ZnAlAsS (R3m)
functional: r²SCAN
κL along the highest-κ direction at room temperature (r2SCAN, BTE): 17.56 W m⁻¹ K⁻¹

NbSi₂AsP₃ (No. 160)
functional: r2SCAN+rVV10
formation energy from the elements: -0.4 eV atom⁻¹

YB2C4 (Pm)
functional: r²SCAN
volume per atom: 10 A^3/atom

HfSnO4 (C2/c)
functional: DD-r2SCANH with spin-orbit coupling
Eg^dir − Eg (DD-r2SCANH): 0.11 eV

MgZr3Ni8 (R3m)
functional: r²SCAN
incompressibility: 173 GPa

LaCu9Zn4 (I4/mcm)
functional: phonons alone in r2SCAN, at 300 K
r2SCAN electron mean free path at room temperature: 5.6 nm

ZnSi2C2 (R-3m)
functional: HSE
net spin moment: 0.0 μB per atom

Te2Se (C2), (310) surface
functional: r²SCAN
surface energy per unit area: 0.1 J m⁻²